Simulation summary

[optB88-vdW//rev-vdW-DF2] AlBr* on Mo(111) (remark: the same calculation in rev-vdW-DF2 missed its lab check on binding energies; some starts fell apart, so it may be short-lived): harmonic-oscillator adsorption free energy at 10 Pa, 200 °C = -2.30 eV, harmonic-oscillator adsorption free energy at 10 Pa, 300 °C = -2.06 eV, harmonic-oscillator adsorption free energy at 10 Pa, 400 °C = -1.82 eV